Calculated properties

1. Cu2GaAlTe4 (I-4): r²SCAN+rVV10 bulk modulus 58 GPa
2. Cu15BeB16PSe31 (P1, No. 1): PBEsol bulk modulus 102 GPa